Calculated properties

LiBiCl4, sheet by HSE06@PBE → computed band gap 3.83 eV
B8N7P in Pm, no. 6, uniaxial [010] strain of -0.8% by DFT-PBEsol → volume 6.5 Å³ per atom
ordered Mg0.25Cd0.75S in Amm2, no. 38 by DFT-PBE → lattice constant a 4.155 Å, lattice constant b 8.302 Å, lattice constant c 11.73 Å, density 4.021 g/cm³, mean distance to the nearest neighbour 2.518 Å
HfSnS4, two-dimensional (2D) nanosheet by rVV10 → electron affinity 6.40 eV
WMo2GeSi5 in Cm, no. 8, uniaxial [010] strain of -2.4% by LAK → computed band gap 0.00 eV
Co3Pd in C2/m, no. 12 by MACE-MPA-0 (machine-learned potential) → lowest optical phonon at the zone centre (negative if imaginary) 112.4 cm⁻¹
orthorhombic GeSe, +1.5% [001] uniaxial strain, lateral dimensions fixed by rSCAN (remark: doubtful) → mean electron mass 0.26 electron masses
Ti7C3N4 in I4mm, no. 107, at a pressure of 1.5 GPa by DFT-PBEsol → density of states within about 0.4 eV of the Fermi level 0.315 states/eV per atom
ordered W0.75Mo0.25Se3 in P4, no. 75, at a pressure of 4 GPa by PBE+D3(BJ) → change in volume -12.55 %
Sb4O3S3 in C2, no. 5 by PBE+D3 → volume 22.5 Å³ per atom
Zn2STe in P-4m2 by LDA+U (remark: without LO-TO splitting) → top optical phonon 274 cm⁻¹
Ge2As2Te5 in P-3m1, no. 164, biaxial ε∥ = -2%, (0001) plane by rev-vdW-DF2 → volume 27.1 Å³ per atom
CsBiTi2O6 in P4/mmm by DFT-PBE → volume 12.8 Å³ per atom
Sb3GaSe4Te2, two-dimensional (2D) nanosheet, +0.5% in-plane biaxial strain by HSE06@PBE (remark: doubtful: the k-points may have missed a band edge, or a crossing of bands) → computed band gap 0.86 eV
Fe4PtNi3 in C2/m, no. 12, biaxial ε∥ = +1.5%, (001) plane by DFT-PBEsol → computed band gap 0.00 eV
TiRh2CuAl8 in Cmmm, no. 65 by PET-OMAD-S (machine-learned potential) → shear modulus (Hill average) 52.82 GPa, Young's modulus (Hill average) 136.0 GPa